ordered GaAl0.75In0.25O3 in No. 146; GGA-PBE; E_mix (ref. GaAlO3 and GaInO3, both R-3) 32.60 meV atom⁻¹